Formula, System, Method, Remark, Bader charge of the Ta atom in charge state +2 [e]
zeta-Nb2O5, Ta_Nb defect, r²SCAN, this charge state isn't settled, 2.99